First-principles data

crystal; symmetry; system; theory; remark; result
Ag₂MgI₄; P-42m; -; GFN1-xTB (tight binding); without LO-TO splitting; highest-frequency Γ mode without LO–TO splitting 261 cm-1
NbAl; Cmmm; -; DFT-PBEsol; -; "electronic DOS in a window of about ±0.2 eV centered on the Fermi energy 0.457 states/eV per atom; mean carrier speed at the Fermi energy 5.513 10⁵ m/s; G_Hill 74.55 GPa; E_VRH 192.7 GPa; Poisson's ratio ν_H in the Hill approximation 0.293; v_L (polycrystal) 6.471 km s⁻¹"
fcc gold; -; -; SCAN+rVV10; -; electronic DOS in a window of about ±0.4 eV centered on the Fermi energy 0.310 states/eV per atom
MnCo4Ga3; R-3m; -; HSE03; -; calculated electronic band gap 0.00 eV
LaAuCuGa; R3m; -; r2SCAN+rVV10; -; "electronic DOS in a window of about ±0.2 eV centered on the Fermi energy 0.655 states/eV per atom; mean carrier speed at the Fermi energy 4.133 10⁵ m/s"
Ti₂MoAl; P4/mmm; -; hybrid DFT (HSE06); -; "electronic DOS in a window of about ±0.2 eV centered on the Fermi energy 0.423 states/eV per atom; mean carrier speed at the Fermi energy 4.873 10⁵ m/s; G_Hill 59.92 GPa; E_VRH 158.4 GPa; C11 259.2 GPa; C12 109.8 GPa"
SrZrP2O8; C2/m; -; DFT-PBEsol; -; elastic Debye temperature θ_D 452.2 K
SbInO3; Pna21; -; DFT (r2SCAN); -; "average electronic part of the relative permittivity 5.180; mean long-wavelength refractive index 2.276"
ZrNi₂In₃; P6/mmm; -; DFT-PBEsol; -; bulk modulus B 118 GPa
Au₂Ge₂BiSb; Pm; -1% strain applied along the [001] axis; DFT (r2SCAN); -; mean atomic volume 22.7 Å³/atom
PtCoSi; F-43m; -; DFT-PBEsol; -; elastic Debye temperature θ_D 367.3 K
Al₃PSb₂; P3m1; -; SevenNet-l3i5 (machine-learned potential); -; lowest zone-centre optic mode frequency (negative when imaginary) 32.03 cm-1
ZnInGe; P4/nmm; -; DFT-PBEsol; -; "ρ_calc 7.034 g/cm³; average distance from each atom to its closest neighbor 2.731 Å; average nearest-neighbor distance at the 8-coordinate Ge site 2.795 Å"
ScZrP₂; P4/mmm; -; rev-vdW-DF2; -; mean atomic volume 18.3 Å³/atom
Li₂CdTi₆C₃; Cm; -; hybrid DFT (HSE06); -; "spin polarization P close to the Fermi level -30.59 %; largest on-site spin moment 0.125 μ_B; enthalpy of mixing ΔH_mix from the R3m end members LiTi₂C and CdTi₂C -35.66 meV atom⁻¹"
WCu₂Ni; Pmmm; -; SOGGA; -; ΔE_f 0.26 eV atom⁻¹